tantalum niobium oxide TaNbO5 (space group Cc); HSE06; calculated bandgap energy 4.32 eV